DFT results

According to PBEsol, Gd3YCu2O8 (space group Amm2) (remark: doubtful: the cell and its end members may not have kept one structure) has a mixing energy relative to Gd2CuO4 and Y2CuO4 in the I4/mmm structure of 0.318 meV/atom.
According to r²SCAN, GdYCuO4 (space group Cmcm) (remark: doubtful: the cell and its end members may not have kept one structure) has a mixing energy relative to Gd2CuO4 and Y2CuO4 in the I4/mmm structure of 1.325 meV/atom.